Calculated properties

With DFT-LDA, we obtain for Al5As2Sb3 in R3m an effective mass of electrons of 0.10 m0.
With DFT (r2SCAN), we obtain for RbVCl6 in Imm2 (remark: doubtful) an effective mass of electrons of 2.01 m0.
Calculations on LaLuGa2O6 in R32 with r2SCAN+D3(BJ)-ATM yield an effective mass of electrons of 0.44 m0.
Calculations on a sheet of AsSe2 in C2/m (2 layers) with vdW-DF2 yield an effective mass of electrons of 0.23 m0.
With r2SCAN+D3(BJ), we obtain for a sheet of Pt2S3Se in C2/m (1 layer) (remark: doubtful) an effective mass of electrons of 0.49 m0.
With PBEsol+U, we obtain for K2MnGeF6 in R-3 an effective mass of electrons of 0.96 m0.
Calculations on SiCN2 in Pmn2_1 with vdW-DF3-opt1 yield an effective mass of electrons of 0.63 m0.
Calculations on a sheet of WMo4S4Se6 in Cm (2 layers) with HSE12 yield an effective mass of electrons of 0.39 m0.